PET-OMat-S (machine-learned potential) run on Fe7Co3PdNi3 (space group #99) finished: bulk modulus = 167 GPa
MACE-MPA-0 (machine-learned potential) run on K5BiO5 (space group C2/m) finished: bulk modulus = 33 GPa
GGA-PBEsol run on Cr3FeCo4 (space group #139) (remark: doubtful) finished: bulk modulus = 256 GPa
r²SCAN run on Au3Cu2 (space group #166), on the lattice of Pd3Cu2 finished: bulk modulus = 283 GPa